Calculated properties

A neutral Ge-site vacancy (V_Ge) (site 1 of 6) in triclinic Sn₄Ge₃ (P1) (28 atoms/cell) was studied in SCAN (remark: doubtful: a label or description may not fit the structure that was computed), where its D(E) averaged from about 0.4 eV below to about 0.4 eV above EF equals 0.261 states/eV per atom.
A neutral Ga vacancy (site 1 of 3) in Ba2ZnIn3Ga4 (P-4m2) (30-atom cell, from the pure elements) was studied in HSE06 hybrid DFT (remark: doubtful: it includes the strain energy of another functional's geometry), where its formation enthalpy equals 0.69 eV.
Within HISS, the (112̄0) surface plane of hexagonal SrMgGa₄ (P6̄m2) (6.6-Å-thick slab) is found to have a work function of 3.41 eV.
hexagonal Pd₆SiSb₂ (P6̄2m) was studied in MACE-MPA-0 (machine-learned potential), where its E_f equals -0.54 eV/atom.